Y2RhGa3 in P63/mmc
functional: DFT-r2SCAN
Fermi-level density of states: 0.47 per eV per atom

IrFeNiO₆ in P-31c
functional: r²SCAN+U
Fermi-level density of states: 0.36 per eV per atom

Ba3Ir4Sn16 in I4/mmm
functional: DFT-r2SCAN
Fermi-level density of states: 0.51 per eV per atom

Rh₃ZrHf₂ in P4/mmm
functional: DFT-r2SCAN
Fermi-level density of states: 0.81 per eV per atom

Ni₅LaP₂ in Immm
functional: DFT-r2SCAN
Fermi-level density of states: 0.71 per eV per atom

Ca2Ir3ZnGe4 in P-4m2
functional: DFT-r2SCAN
Fermi-level density of states: 0.52 per eV per atom

AlAuPr in Pnma
functional: DFT-r2SCAN
Fermi-level density of states: 0.75 per eV per atom

Cu2SbTe in P-6m2
functional: DFT-r2SCAN
Fermi-level density of states: 0.43 per eV per atom

LaSc6Zr2 in P-6m2
functional: DFT-r2SCAN
Fermi-level density of states: 1.12 per eV per atom

MgCaBa₄ in P4/mmm
functional: DFT-r2SCAN
Fermi-level density of states: 0.95 per eV per atom

Mn₂Mo₃TiB₄ in Amm2
functional: DFT-r2SCAN
Fermi-level density of states: 0.40 per eV per atom

Y2MnPt4Al3 in P-4m2
functional: DFT-r2SCAN
Fermi-level density of states: 0.54 per eV per atom